DFT results

Calculations on the F(i)–F(C) pair in 4H-SiC (4H structure, charge state 0, at the carbon site coordinated by 4 silicon atoms at 1.89 Å) with r2SCAN (remark: such values missed their lab check) yield an initial-state C 1s binding-energy shift from the perfect crystal (mean over 2 atoms 3.0 Å from the defect's centre) of 0.45 eV, an initial-state C 1s binding-energy shift from the perfect crystal (mean over 2 atoms 3.1 Å from the defect's centre, the lower in value of 2 sorts there) of 0.00 eV, an initial-state C 1s binding-energy shift from the perfect crystal (mean over 2 atoms 3.1 Å from the defect's centre, the higher in value of 2 sorts there) of 0.44 eV, an initial-state C 1s binding-energy shift from the perfect crystal (mean over 5 atoms 3.2 Å from the defect's centre, the lower in value of 2 sorts there) of 0.05 eV and an initial-state C 1s binding-energy shift from the perfect crystal (one atom 3.2 Å from the defect's centre, the higher in value of 2 sorts there) of 0.10 eV.
With r2SCAN, we obtain for the H(i)–As(C) pair in C in Fd-3m, no. 227 (charge state 0) (remark: such values missed their lab check) an initial-state C 1s binding-energy shift from the perfect crystal (mean over 3 atoms 1.8 Å from the defect's centre) of -0.76 eV, an initial-state C 1s binding-energy shift from the perfect crystal (mean over 3 atoms 2.0 Å from the defect's centre) of 0.13 eV, an initial-state C 1s binding-energy shift from the perfect crystal (mean over 3 atoms 2.3 Å from the defect's centre) of 0.07 eV, an initial-state C 1s binding-energy shift from the perfect crystal (one atom 2.6 Å from the defect's centre) of -0.69 eV, an initial-state C 1s binding-energy shift from the perfect crystal (mean over 4 atoms 2.7 Å from the defect's centre) of 0.12 eV and an initial-state C 1s binding-energy shift from the perfect crystal (one atom 3.3 Å from the defect's centre) of 0.19 eV.